When Ra(BF4)2 (space group C2/m) is calculated with r2SCAN, the electron effective mass is 0.58 m_e.
When Ca5Rh2 (space group C2/c) is calculated with r2SCAN, the elastic constant (C46) is -0.8 GPa.
When LiCaSn (space group P-6m2) is calculated with r2SCAN, the interband ε2 (3 eV) is 7.6 and the interband ε2 (5 eV) is 6.2.
When CsPCl6 (space group R-3m) is calculated with r2SCAN+rVV10, the distance to the next valence band is 0.00 eV.